Calculated properties

Within r²SCAN+rVV10, Tm₂MgSe₄ (space group Fd3̄m) is found to have a lattice thermal conductivity in its best direction at 300 K by the Boltzmann equation in r2SCAN of 5.44 W/(m K).